| Compound | Space group | Case | Method | Remark | Substitution energy [eV] |
|---|---|---|---|---|---|
| FeSi2 | P4/mmm | V substituting for Si, 1 in 16 | rev-vdW-DF2 | doubtful: it includes the strain energy of another functional's geometry | 0.77 |